formula	space group	system	functional	computed VBM–CBM gap [eV]	measured
CsLu7S11	Cmce	on the r2SCAN+rVV10 structure	r2SCAN0	3.72	-
cotunnite-type SnCl2	-	using the r2SCAN-rVV10 relaxed structure	LC-ωPBE	8.63	band gap 3.9 eV